Calculated properties

| formula | case | theory | remark | result |
|---|---|---|---|---|
| additional F atom in a-W64B20N16 | in one cell, at the highest saddle of the easiest endless path, with nearby atoms W 2.02, W 2.07, W 2.31, W 2.41 Å away | r2SCAN meta-GGA | a learned potential made the glass; no mode is imaginary here, as the unstable one also moves the host | lowest of the three F vibrational frequencies with host atoms fixed 130 cm-1; intermediate of the three vibrational eigenfrequencies of the F atom in a static host 419 cm-1; wavenumber of the highest of three localised fluorine modes in a rigid host 561 cm-1 |
| an extra F atom in amorphous TaC | in one cell, at the most stable site, with nearby atoms Ta 2.08, Ta 2.34, Ta 2.40 Å away | r2SCAN meta-GGA | a most stable site has a host atom moved to another place, and a lower one may have been missed; a learned potential made the glass | lowest of the three F vibrational frequencies with host atoms fixed 219 cm-1; intermediate of the three vibrational eigenfrequencies of the F atom in a static host 296 cm-1; wavenumber of the highest of three localised fluorine modes in a rigid host 405 cm-1 |
| additional F atom in a-Cu50Ta50 | in one cell, at the highest saddle of the easiest endless path, with nearby atoms Cu 2.04, Ta 2.07, Ta 2.17, Cu 2.25 Å away | r2SCAN meta-GGA | a learned potential made the glass; no mode is imaginary here, as the unstable one also moves the host | lowest of the three F vibrational frequencies with host atoms fixed 118 cm-1; intermediate of the three vibrational eigenfrequencies of the F atom in a static host 290 cm-1; wavenumber of the highest of three localised fluorine modes in a rigid host 428 cm-1 |
| additional F atom in a-Ru80P20 | in one simulation cell, at the energetically most favorable site, 2.06, 2.11, 2.51 and 2.61 Å from neighboring Ru atoms | r2SCAN meta-GGA | a learned potential made the glass | lowest of the three F vibrational frequencies with host atoms fixed 152 cm-1; intermediate of the three vibrational eigenfrequencies of the F atom in a static host 268 cm-1; wavenumber of the highest of three localised fluorine modes in a rigid host 432 cm-1 |
| additional F atom in a-Al60Ti40 | in one simulation cell, at the energetically most favorable site, 2.05, 2.05, 2.08 and 2.12 Å from neighboring Ti atoms | r2SCAN meta-GGA | a learned potential made the glass | lowest of the three F vibrational frequencies with host atoms fixed 327 cm-1; intermediate of the three vibrational eigenfrequencies of the F atom in a static host 339 cm-1; wavenumber of the highest of three localised fluorine modes in a rigid host 424 cm-1 |
| additional F atom in a-Ta50C25N25 | one structural model, energetically preferred site, distances to Ta: 2.12, 2.16, 2.52 Å | r2SCAN meta-GGA | a most stable site has a host atom moved to another place, and a lower one may have been missed; a learned potential made the glass | lowest of the three F vibrational frequencies with host atoms fixed 218 cm-1; intermediate of the three vibrational eigenfrequencies of the F atom in a static host 331 cm-1; wavenumber of the highest of three localised fluorine modes in a rigid host 412 cm-1 |
| the transition state for diffusion of F into the Mo/Si-terminated tetragonal MoSi2(110) surface | 1.9 F atoms/nm², between its most stable site on the surface and that 2.15 to 4.3 Å deep | rev-vdW-DF2 | rough, as the saddle is mainly a motion of other atoms; the saddle leads to a state with a displaced host atom | F vibrational frequency (lower of two transverse modes, frozen lattice) 304 cm-1; F local vibrational mode (LVM) frequency, higher of two normal to the migration path, host frozen 374 cm-1 |
| interstitial F in the W(100) subsurface | 1.2 F nm⁻², minimum-energy site for 2.15 Å ≤ depth ≤ 4.3 Å | rev-vdW-DF2 | - | lowest of the three vibrational frequencies of F (host atoms fixed) 360 cm-1; F vib. freq. (fixed host, 2nd highest of 3 modes) 459 cm-1; wavenumber ν̃ of the highest of three localised fluorine vibrations in a static lattice 612 cm-1 |
| interstitial fluorine under the surface of ferromagnetic cobalt(0001) | F adlayer at 10.5 at./nm² (5 at./cell), most weakly held atom buried at its energetically preferred site 2.15–4.3 Å down, rest of the layer still on the surface | rev-vdW-DF2 | metastable, as a structure with a displaced host atom lies lower | lowest of the three vibrational frequencies of F (host atoms fixed) 374 cm-1; F vib. freq. (fixed host, 2nd highest of 3 modes) 386 cm-1; wavenumber ν̃ of the highest of three localised fluorine vibrations in a static lattice 535 cm-1 |
| an extra F atom in amorphous Ta36Si14N50 | in one cell, at the most stable site, with nearby atoms Ta 2.14, Ta 2.21, N 2.57 Å away | r2SCAN meta-GGA | a most stable site has a host atom moved to another place, and a lower one may have been missed; a learned potential made the glass | lowest of the three F vibrational frequencies with host atoms fixed 237 cm-1; intermediate of the three vibrational eigenfrequencies of the F atom in a static host 289 cm-1; wavenumber of the highest of three localised fluorine modes in a rigid host 364 cm-1 |
| F in-diffusion saddle point at the (111)-oriented Mo surface | F at 1.9 at./nm², between its strongest binding sites 0 to 2.15 Å and 2.15 to 4.3 Å under the surface | rev-vdW-DF2 | - | F vibrational frequency (lower of two transverse modes, frozen lattice) 377 cm-1; F local vibrational mode (LVM) frequency, higher of two normal to the migration path, host frozen 635 cm-1 |
| atomic F on the Si-terminated C49-TiSi2(021) surface | axes a < c < b, the most weakly bound atom of an adsorbed layer of 4.9 F atoms/nm² (4 per cell), with the others left on the surface, most stable site | rev-vdW-DF2 | the real surface would probably be partly covered by its own adatoms | lowest of the three vibrational frequencies of F (host atoms fixed) 88 cm-1; F vib. freq. (fixed host, 2nd highest of 3 modes) 99 cm-1; wavenumber ν̃ of the highest of three localised fluorine vibrations in a static lattice 588 cm-1 |